First-principles data

Crystal  System  Functional  Remark  Result
decomposition CH2CNH* → CH2CN* + H* over Ni-terminated δ-Ni2Si(100), indexed with b < a < c  -  r2SCAN+rVV10//rev-vdW-DF2  the same calculation in rev-vdW-DF2 missed its lab check  barrier height from the adsorbed reactant to the transition state 1.19 eV; E_TS − E(gas-phase reactant) -1.10 eV
elementary step MoOF* → MoF* + O* on N-covered Mo(110) with 7.1 preadsorbed N atoms per nm²  1.12 nm² cell  RPBE//rev-vdW-DF2  the layer rearranges into a higher form than its reference, and a lower one may exist; the barrier may be too high, as the path starts above the reactants' lowest state; the saddle has no imaginary mode on a rigid slab  barrier height from the adsorbed reactant to the transition state 0.38 eV; reverse barrier height, E_b,rev, from products at infinite separation on the surface 1.07 eV